{"formula": "marcasite-type FeSe2", "case": "arsenic substitutional on selenium, 1-in-16 replacement", "xc": "MACE-MPA-0 (machine-learned potential)", "substitution energy [eV]": 0.10}
{"formula": "PtPdGeSi", "sg": "P21/m", "case": "Sb substituting for Ge, 1 in 8", "xc": "DFT (PBEsol)", "substitution energy [eV]": 0.76}
{"formula": "wurtzite AlN", "sg": "P63mc, hexagonal", "case": "gallium substitutional on aluminum, +2.4% (0001) epitaxial strain, dopant fraction 1/36", "xc": "r2SCAN meta-GGA", "substitution energy [eV]": 1.93}
{"formula": "Mg3Zn5O8", "sg": "P3m1, trigonal", "case": "aluminum substitutional on zinc (site 5 of 5), 1-in-15 replacement", "xc": "DFT (PBEsol)", "substitution energy [eV]": -2.59}
{"formula": "MgCdTe2", "sg": "R3m, rhombohedral", "case": "zinc substitutional on magnesium, -2% (0001) biaxial strain ({111} of the parent cubic lattice), 1 out of 7 replaced", "xc": "DFT (PBEsol)", "substitution energy [eV]": 0.86}
{"formula": "Pb3SnSeTe3", "sg": "P4/mmm, tetragonal", "case": "indium substitutional on lead (next to 1 Se and 5 Te), 1-in-12 replacement", "xc": "PET-MAD-S 1.6 (machine-learned potential)", "substitution energy [eV]": 0.26}
{"formula": "Al3As2Sb", "sg": "I-4m2, tetragonal", "case": "tin substitutional on antimony, 1-in-5 replacement", "xc": "PET-OMat-S (machine-learned potential)", "substitution energy [eV]": 1.12}
{"formula": "HfNbW2C3", "sg": "R3m", "case": "Mo substituting for Nb, 1 in 4", "xc": "optB88-vdW", "remark": "doubtful: it includes the strain energy of another functional's geometry", "substitution energy [eV]": 0.65}
{"formula": "Ge4Si", "sg": "C2/m, monoclinic", "case": "arsenic substitutional on germanium (site 4 of 4), 1-in-24 replacement", "xc": "DFT (PBE)", "remark": "doubtful", "substitution energy [eV]": 0.42}
{"formula": "PbSiC2", "sg": "P-4m2, tetragonal", "case": "antimony substitutional on lead, 1-in-8 replacement", "xc": "PET-OMat-S (machine-learned potential)", "substitution energy [eV]": -0.90}
{"formula": "SbVS4", "sg": "P-6m2", "case": "Pb substituting for Sb, 1 in 4", "xc": "PBE+D3(BJ)", "substitution energy [eV]": 0.65}
{"formula": "Ti3C2Ge MAX phase", "case": "zirconium substitutional on titanium (6-fold site), 1-in-24 replacement", "xc": "DFT-LDA", "remark": "doubtful: it includes the strain energy of another functional's geometry", "substitution energy [eV]": 0.58}